Compound	Space group	Case	Method	Remark	Result
GaSe	P-6m2	holes	r²SCAN + SOC	-	thermopower at 900 K for a doping level of 1e+21 cm⁻³ 58 μV K⁻¹
delafossite CuFeO₂	R-3m	-	r²SCAN0	-	calculated direct gap Eg^dir 2.98 eV
Cu₂AuZn₅	Fmmm	-	DFT-r2SCAN	-	principal EFG component Vzz at the Au site -2.55 ×10²¹ V/m²; EFG asymmetry parameter η at the Au site 0.55
BaIrAl₂	Cmcm	-	DFT-r2SCAN	-	principal EFG component Vzz at the Ir site 25.1 ×10²¹ V/m²; EFG asymmetry parameter η at the Ir site 0.04
SnTe(100) (Fm-3m)/In₂O₃(100) (Ia-3)	-	-	r²SCAN+rVV10	-	work of separation per unit area 0.96 J/m2; interfacial dipole energy -0.70 eV
MnInAlS₄	Imma	-	r²SCAN + SOC	-	mL(Mn) with spins along the c direction 0.005 Bohr magnetons; Mn orbital moment for magnetization along the b axis 0.004 Bohr magnetons
C6H8MnN2O4S	Cmcm	-	r²SCAN + SOC	-	magnetocrystalline anisotropy constant 0.040 MJ/m³
AgMnPtO₆	C2/c	-	DFT-r2SCAN	-	net spin moment 0.00 μB per atom
NaAuBr4·2H2O	Pnma	197Au Mössbauer spectrum	r²SCAN+rVV10	-	QS(Au) -0.23 mm/s; principal EFG component Vzz at the Au site -2.07 ×10²¹ V/m²; EFG asymmetry parameter η at the Au site 0.40
Mg₂AsN₃	Cmc2₁	vanadium incorporated on the Mg sublattice, equilibrated with the crystal's decomposition phases	r²SCAN with HSE06 band edges	-	defect formation energy at the valence band maximum (q = +3) -1.34 eV; defect formation energy at the valence band maximum (q = +2) -0.96 eV; defect formation energy at the valence band maximum (q = +1) 0.42 eV
In4Sb2S9	P-3c1	-	r²SCAN + SOC	The undoped crystal's own electrons and holes change the coefficient by 10 μV/K or more up to 10¹⁸ per cm³ at 900 K, and the second set's often at heavier doping and lower temperature too. Those values hang on the gap, and on giving electrons and holes the same relaxation time. r2SCAN usually makes a gap too narrow. HSE06 gives these bands a gap of 1.43 eV	intrinsic Seebeck coefficient at 600 K with DOS scattering -647 μV K⁻¹; intrinsic Seebeck coefficient at 900 K with DOS scattering -409 μV K⁻¹
MnPd7Sb2	I4/mmm	-	r²SCAN + SOC	-	mL(Mn) with spins along the c direction 0.016 Bohr magnetons; Mn orbital magnetic moment (spin quantization axis along a) 0.014 Bohr magnetons